First-principles data

Task: estimate the r2SCAN+rVV10 result for the neutral V$_{Sn}$ defect in monoclinic AgInSn (space group P2/m) (24-atom supercell).
Answer: density of states within about 0.4 eV of the Fermi energy 0.366 states/eV per atom

Q: What does SevenNet-l3i5 (machine-learned potential) give for monoclinic HfTiZr$_2$Se$_2$O$_{10}$ (space group Cm) (remark: doubtful: it includes the strain energy of another functional's geometry)?
A: The heat of formation is -2.09 eV per atom.

Task: estimate the DFT (r2SCAN) result for orthorhombic ordered Si$_{1.5}$Ge$_{0.5}$C (space group Cmc2$_1$).
Answer: calculated band gap 1.44 eV

Task: estimate the CAM-B3LYP result for the Ir$_{Te}$ defect (6-fold site) in rhombohedral Te$_4$O$_9$ (space group R$\bar{3}$) (sublattice concentration 1/16) (remark: doubtful).
Answer: calculated largest E$_g$ near the Fermi energy 4.903 eV

Task: estimate the DFT (r2SCAN) result for the Br$_{Se}$ defect (site 1 of 2) in rhombohedral Sc$_8$C$_3$Se$_4$O (space group R$\bar{3}$m) (sublattice concentration 1/8).
Answer: a-axis lattice constant 6.966 Å, unit-cell parameter c 18.38 Å, mean distance between the dopant and its 6 nearest neighbours 2.783 Å and ΔV$_{atom}$/V$_{atom}$ 0.322 %

Q: What does hybrid DFT (HSE06) give for Te substituting for I (site 1 of 4) in TlAlI4 (space group P21/c) (1 in 16)?
A: The a-axis lattice constant is 8.515 Å, the cell length b is 8.345 Å, the unit-cell parameter c is 16.37 Å, the d$_{avg}$ (doped site to nearest atom) is 2.588 Å and the ΔV$_{atom}$/V$_{atom}$ is 2.736 %.

Q: What does mTASK give for the (1 0 0) tetragonal CaIn$_2$Ga$_2$ surface (space group I4/mmm) (slab thickness = 9.1 Å)?
A: The E$_{vac}$ − E$_F$ is 3.68 eV.

Task: estimate the r2SCAN+D3(BJ) result for the neutral H$_{i}$ defect in monoclinic CoC$_4$N$_2$H$_8$O$_4$ (space group C2/m) (38 atoms per supercell, pure elements as reference).
Answer: defect formation enthalpy ΔH$_f$ 1.08 eV

Task: estimate the DFT (LDA) result for the neutral C$_{i}$ defect in cubic Ag$_7$Sn (space group Fm$\bar{3}$m) (32-atom supercell).
Answer: density of states within about 0.4 eV of the Fermi energy 0.280 states/eV per atom

Task: estimate the r2SCAN+SOC result for the (11-20) surface of IrRh2Pt (space group R-3m) (8.1 Å film).
Answer: E$_{vac}$ − E$_F$ 4.84 eV

Task: estimate the OFR2 result for VSn3S8 (space group R-3m).
Answer: density of states within about 0.4 eV of the Fermi energy 0.383 states/eV per atom, degree of spin polarisation around E$_F$ 63.43 % and highest spin moment of any atom 0.971 Bohr magnetons

Q: What does hybrid DFT (HSE06) give for hexagonal CaLa$_2$Ag$_6$ (space group P6/mmm) (remark: doubtful: it includes the strain energy of another functional's geometry)?
A: The heat of formation is -0.26 eV per atom.

Q: What does HSE06+D3 give for a two-dimensional (2D) nanosheet of rhombohedral BaBi$_2$O$_4$ (space group R$\bar{3}$m) (number of layers: 2)?
A: The energy of cleavage is 0.22 J/m^2.

Q: What does DFT (PBEsol) give for the (100) surface of LiAgSO4 (space group I-4) (10.1 Å film)?
A: The electron affinity χ is 3.83 eV.

Q: What does DFT (LDA) give for the In$_{Sb}$ defect in hexagonal Ca$_5$Sb$_3$ (space group P6$_3$/mcm) (sublattice concentration 1/12)?
A: The density of states within about 0.4 eV of the Fermi energy is 0.338 states/eV per atom.

Q: What does hybrid DFT (HSE06) give for the (11-20) surface of BaCa2Zn2Ga2 (space group R-3m) (9.1 Å film)?
A: The calculated band gap is 0.00 eV.